Simulation summary

compound & system & theory & remark & isotropic ¹⁷⁷Hf hyperfine coupling a [MHz] & axial ¹⁷⁷Hf hyperfine coupling b (A∥ = a + 2b) [MHz] \\
\hline
monoclinic HfO₂ & hydrogen interstitial adjacent to a hydrogen interstitial, charge +1, spin 1/2, about C1 symmetry, nucleus: Hf with 7 O at 2.06 to 2.25 Å, 3.2 Å from the atom with the most spin & DD-PBE0 on HSE06 geometries & hardly checked against measurements for such a metal; this charge is never the stable one; the orbital term is left out, and may be large; the isotropic part lacks core polarization & -18.2 & 5.59 \\